Simulation summary

formula; space group; functional; calculated band gap [eV]
BeZn3S2Se2; Amm2; DD-RSH-CAM; 3.75